First-principles data

LAK predicts that Ga2AgZr [No. 123] has a formation energy per atom of -0.34 eV atom⁻¹.

SG4 gives Zn4Cu6VTa [No. 139] a formation energy per atom of -0.03 eV atom⁻¹.